Simulation summary

## MgZn2O3 (Cm), +1% biaxial strain in the (010) plane
PBE results
mean electron effective mass: 0.22 electron masses

## ZrPtS4 (P2/m, no. 10)
LDA results
mean electron effective mass: 0.39 electron masses

## LiAg3O2 (Ibam, no. 72)
PBE results
mean electron effective mass: 1.23 electron masses

## ordered Hf0.5Zr0.5O2 (P-4m2, no. 115), uniaxial strain ε = +3% along [001]
PBEsol results
mean electron effective mass: 0.98 electron masses

## magnesium metasilicate (Cm, no. 8), under 5 GPa
PBEsol results
mean electron effective mass: 0.38 electron masses

## InGa2P2As (P3m1)
PBE results
mean electron effective mass: 0.07 electron masses

## Li2SbNbO6 (R-3, no. 148), uniaxial strain ε = +2% along [11-20]
PBEsol results
remark: doubtful
mean electron effective mass: 0.71 electron masses

## ordered Mg0.4Zn0.6O (R3m, no. 160)
PBEsol results
mean electron effective mass: 0.22 electron masses

## NaLiSe (F-43m), -2.25% biaxial strain in the (001) plane, other dimensions held
PBE results
mean electron effective mass: 0.26 electron masses

## CdSn5S6 (Pm, no. 6), biaxially strained by -1.5% in the (010) plane
r2SCAN results
mean electron effective mass: 0.42 electron masses

## ordered AlTa0.5Nb0.5O4 (Cm, no. 8), biaxially strained by +1.5% in the (001) plane
WC results
mean electron effective mass: 1.54 electron masses

## Cd5SeTe4 (R3m), -2.4% biaxial strain in the (0001) plane
PBEsol results
remark: doubtful: the gap is so narrow that the bands may be inverted
mean electron effective mass: 0.05 electron masses

## Mg2ZrGeO6 (R3, no. 146)
PBE results
mean electron effective mass: 0.69 electron masses

## Pb3GeO4 (Cm, no. 8), under 3 GPa
vdW-DF-cx results
mean electron effective mass: 0.25 electron masses

## Rb2N2O3Se2S (Pm, no. 6), biaxially strained by -0.8% in the (001) plane
PBEsol results
remark: doubtful
mean electron effective mass: 1.20 electron masses

## matlockite (PbFCl) (P4/nmm)
AM05 results
mean electron effective mass: 0.42 electron masses

## HfZrTiSiO8 (P2, no. 3)
PBE results
remark: doubtful
mean electron effective mass: 1.09 electron masses

## MgPb2S2Se (Imm2, no. 44), biaxially strained by +1% in the (100) plane
optB86b-vdW results
mean electron effective mass: 0.24 electron masses

## thallium monofluoride, 2D form
r2SCAN results
mean electron effective mass: 0.37 electron masses

## NbVO5 (Cm, no. 8), under 4 GPa
PBE results
mean electron effective mass: 1.36 electron masses

## SnMgO2 (P4mm, no. 99)
LDA+U results
mean electron effective mass: 0.50 electron masses

## Mg2ZrO4 (Fd-3m, no. 227)
PBE results
mean electron effective mass: 0.40 electron masses

## ordered Hg0.4Zn0.6S0.8Se0.2 (R3m, no. 160)
PBE results
mean electron effective mass: 0.10 electron masses

## alpha-aluminum(III) oxide (R-3c, no. 167)
LDA results
mean electron effective mass: 0.40 electron masses